First-principles data

- rhombohedral InVF6 in R-3: r2SCAN+U stiffness coefficient c11 53.9 GPa, stiffness coefficient c12 -12.8 GPa, stiffness coefficient c13 25.9 GPa, stiffness coefficient c33 84.9 GPa, stiffness coefficient c44 49.7 GPa, stiffness coefficient c14 -24.4 GPa
- orthorhombic CaCu2In5 in Immm: DFT-r2SCAN stiffness coefficient c11 99.5 GPa, stiffness coefficient c12 39.0 GPa, stiffness coefficient c13 30.0 GPa, stiffness coefficient c22 119 GPa, stiffness coefficient c23 53.5 GPa, stiffness coefficient c33 91.9 GPa
- monoclinic HfTi4N in C2/c: DFT-r2SCAN stiffness coefficient c11 240 GPa, stiffness coefficient c12 87.2 GPa, stiffness coefficient c13 80.8 GPa, stiffness coefficient c22 226 GPa, stiffness coefficient c23 114 GPa, stiffness coefficient c33 241 GPa
- orthorhombic Sr2IrPtIn4 in Amm2: DFT-r2SCAN stiffness coefficient c11 101 GPa, stiffness coefficient c12 69.1 GPa, stiffness coefficient c13 32.7 GPa, stiffness coefficient c22 113 GPa, stiffness coefficient c23 40.1 GPa, stiffness coefficient c33 72.6 GPa
- tetragonal TaCu4Au5 in P4/mmm: DFT-r2SCAN stiffness coefficient c11 200 GPa, stiffness coefficient c12 144 GPa, stiffness coefficient c13 158 GPa, stiffness coefficient c33 176 GPa, stiffness coefficient c44 81.1 GPa, stiffness coefficient c66 50.5 GPa
- orthorhombic BaSnSi2O6 in Cmcm: DFT-r2SCAN stiffness coefficient c44 37.6 GPa, stiffness coefficient c55 37.1 GPa, stiffness coefficient c66 23.5 GPa
- Ca2Zn2P3 in C2/m: DFT-r2SCAN stiffness coefficient c44 52.4 GPa, stiffness coefficient c55 47.2 GPa, stiffness coefficient c66 33.3 GPa, stiffness coefficient c15 -6.1 GPa, stiffness coefficient c25 3.0 GPa, stiffness coefficient c35 -11.1 GPa
- cubic BaIrIn3 in Pm-3m: DFT-r2SCAN stiffness coefficient c11 169 GPa, stiffness coefficient c12 20.4 GPa, stiffness coefficient c44 15.5 GPa
- Cu2Au3Zn2 in C2/m: DFT-r2SCAN stiffness coefficient c11 185 GPa, stiffness coefficient c12 127 GPa, stiffness coefficient c13 127 GPa, stiffness coefficient c22 199 GPa, stiffness coefficient c23 87.7 GPa, stiffness coefficient c33 162 GPa
- orthorhombic BaGa2O3S in Imm2: DFT-r2SCAN stiffness coefficient c11 136 GPa, stiffness coefficient c12 37.1 GPa, stiffness coefficient c13 46.6 GPa, stiffness coefficient c22 103 GPa, stiffness coefficient c23 48.3 GPa, stiffness coefficient c33 137 GPa
- CaCdGe in P-62m: DFT-r2SCAN stiffness coefficient c11 111 GPa, stiffness coefficient c12 26.3 GPa, stiffness coefficient c13 30.5 GPa, stiffness coefficient c33 106 GPa, stiffness coefficient c44 42.4 GPa
- triclinic CuAu3Ga in P-1: DFT-r2SCAN stiffness coefficient c11 173 GPa, stiffness coefficient c12 110 GPa, stiffness coefficient c13 133 GPa, stiffness coefficient c22 178 GPa, stiffness coefficient c23 138 GPa, stiffness coefficient c33 148 GPa
- monoclinic Sr2MgAg2 in C2/m: DFT-r2SCAN stiffness coefficient c46 1.3 GPa
- triclinic C13H13CuKN2O3S in P-1: r2SCAN+rVV10 stiffness coefficient c24 -0.7 GPa, stiffness coefficient c25 -2.3 GPa, stiffness coefficient c26 1.3 GPa, stiffness coefficient c34 0.0 GPa, stiffness coefficient c35 -0.3 GPa, stiffness coefficient c36 0.2 GPa
- monoclinic ZnNiAs2O7 in P21/c: r2SCAN+U stiffness coefficient c46 -13.1 GPa
- orthoenstatite magnesium metasilicate: DFT-r2SCAN stiffness coefficient c11 214 GPa, stiffness coefficient c12 57.0 GPa, stiffness coefficient c13 48.9 GPa, stiffness coefficient c22 240 GPa, stiffness coefficient c23 75.0 GPa, stiffness coefficient c33 177 GPa